Task: estimate the HSEsol result for the (1 0 0) face of orthorhombic PbCa₂ (Pnma, no. 62) (7.4 Å thin film).
Answer: calculated lowest direct bandgap 0.482 eV
Experimentally, bulk PbCa2 (PbCl2 type, Pnma) has a band gap of 0.46 eV.

Task: estimate the HISS+SOC result for the (112̄0) face of trigonal CdTlAsBr₆ (P312, no. 149) (10.4 Å thin film).
Answer: calculated lowest direct bandgap 4.076 eV

Q: What does HISS give for AsSeCl (P63mc)?
A: The calculated lowest direct bandgap is 2.023 eV and the directional harmonic mean hole mass ⟨1/mh*⟩⁻¹ is 0.826 m_0.

Task: estimate the r²SCAN+rVV10 result for the (101̄0) face of wurtzite LiBr (10.7 Å thin film).
Answer: calculated lowest direct bandgap 5.664 eV
Measurements on bulk LiBr (rock salt, Fm-3m) find a band gap of 7.6 eV (mostly low-temperature values).

Task: estimate the TASK result for a 2D sheet of orthorhombic SnNaBr₃ (Cmc2₁, no. 36) (number of layers: 2).
Answer: calculated lowest direct bandgap 3.676 eV

Task: estimate the DFT-r2SCAN result for a 2D sheet of rhombohedral AlScCl₆ (R3, no. 146) (1 monolayer).
Answer: calculated lowest direct bandgap 4.380 eV

Task: estimate the vdW-DF-C09 result for Ba2MgBi2 (Ibam).
Answer: calculated lowest direct bandgap 0.881 eV

Q: What does HISS give for the (100) surface of Al3AsSb2 (I-4m2) (4.3 Å film)?
A: The calculated lowest direct bandgap is 2.311 eV.

Q: What does PBEsol+D3(BJ) give for the (110) surface of Li2O (Fm-3m) (4.9 Å film)?
A: The calculated lowest direct bandgap is 3.299 eV.

Task: estimate the HISS+SOC result for the (1 0 0) face of tetragonal PbB₂Se₄ (I422, no. 97) (3.7 Å thin film).
Answer: calculated lowest direct bandgap 1.309 eV

Task: estimate the DFT-PBEsol result for the (0 0 1) face of orthorhombic AgYSe₂ (P2₁2₁2₁, no. 19) (13.6 Å thin film).
Answer: calculated lowest direct bandgap 0.990 eV

Task: estimate the HISS result for the (100) surface of BaPb2F5I (P4/nmm) (9.0 Å film).
Answer: calculated lowest direct bandgap 4.389 eV